Simulation summary

Ba2ZnSO6 (Fm-3m); MACE-MPA-0 (machine-learned potential) (remark: doubtful: the cell is unstable against strain in DFT); C11 22.53 GPa; C12 159.5 GPa; C44 95.55 GPa
RbCuMnS<sub>2</sub> (I-4m2, tetragonal); PBE (remark: doubtful); hole effective mass (harmonic mean over directions) 0.690 m_e
Cr<sub>2</sub>AlB<sub>2</sub> MAB phase, (100) biaxial strain, ε = -1%; PBEsol; D(E) averaged from about 0.2 eV below to about 0.2 eV above E<sub>F</sub> 0.457 states/eV per atom; strain-induced change in total energy 3.191 meV/atom; direction-averaged in-plane stress σ<sub>ip</sub> (positive for tension) -5.549 GPa
InGa2AlP4 (Pm), +0.5% biaxial strain in the (010) plane; HSE06@PBE; theoretical band gap 1.79 eV
RbInSe (Cmcm, orthorhombic); PBE; E<sub>f</sub> -0.49 eV per atom
MnI<sub>2</sub> (C2/m, monoclinic), uniaxially strained by +1.2% along [010]; rev-vdW-DF2; magnetic moment per atom 0.00 μB per atom
perovskite CdCsF3, -1.6% (001) biaxial strain; PW91; CBM effective mass 0.41 m_e
SnSiGe<sub>2</sub> (P3m1, trigonal), P3m1 chemical order, 25% hetero-pairs; r2SCAN; D(E) averaged from about 0.4 eV below to about 0.4 eV above E<sub>F</sub> 0.052 states/eV per atom
wurtzite GaN (P63mc), +1% biaxial strain in the (0001) plane; GW (G0W0 from PBE); theoretical lowest direct band-gap energy E<sub>dir</sub> 2.973 eV; vs observed: unstrained GaN (P63mc): band gap 3.4 eV (bulk)
KSrCO3F (P-6m2), +3% biaxial strain in the (11-20) plane, other dimensions held; PBE; total (electronic + ionic) dielectric constant 14.6
Sb2Te2S, sheet; PBE; E<sub>f</sub> -0.17 eV per atom
HfZr2TiO8 (Pmm2); PBEsol; maximum first-shell bond length around oxygen 2.608 angstrom